Computed values

Crystal & Symmetry & System & Theory & Remark & Highest zone-center phonon [cm⁻¹] \\
\hline
Mg2SrWO6 & C2/m, monoclinic & constrained to the Cd2SrWO6 lattice & r2SCAN & without LO-TO splitting & 782 \\
BaFeO3 & Pm-3m, cubic & -1.5% equibiaxial strain in (001) & PET-OMat-S (machine-learned potential) & without LO-TO splitting & 455 \\
LaYO3 & R-3 & - & r2SCAN & without LO-TO splitting & 554 \\
Nb4ZnSnC2 & P-6m2 & - & PBEsol & without LO-TO splitting & 657 \\
Cd4SeTe3 & P4/mmm, tetragonal & - & r2SCAN & without LO-TO splitting & 141 \\
CdHgSe2 & Cm, monoclinic & +1.5% equibiaxial strain in (001) & Stillinger-Weber (force field) & without LO-TO splitting & 243 \\
Cs3BrI2 & P-3m1, trigonal & - & PBEsol & without LO-TO splitting & 84 \\
CrGe2 & P6222 & on the lattice of CrSi2 & PBEsol & without LO-TO splitting & 366 \\